Computed values

According to DFT (PBE), TiCoNiAg (P4mm) has an electronic DOS in a window of about ±0.2 eV centered on the Fermi energy of 0.389 states/eV per atom, a mean magnitude of the group velocity on the Fermi surface of 2.576 10⁵ m/s, a spin polarisation in the vicinity of the Fermi level of -16.76 %, a maximum atom-resolved spin moment of 0.356 μ_B, a direction-averaged Drude plasma frequency of 2.488 eV and an ωp (basal plane) of 2.401 eV.
At the PBE0 level, monoclinic YScSi2O7 (#5) (+2% (010) biaxial strain) shows a calculated band gap of 7.41 eV.
At the DFT (r2SCAN) level, cubic MgMn2Se4 (#227) (spin-paired calculation) (remark: doubtful) shows an electronic DOS in a window of about ±0.4 eV centered on the Fermi energy of 1.577 states/eV per atom.
At the PBE+U level, a nanosheet of CdMnCl4 (+2% in-plane uniaxial strain perpendicular to the shortest lattice vector, other dimensions fixed) shows a maximum atom-resolved spin moment of 4.645 μ_B.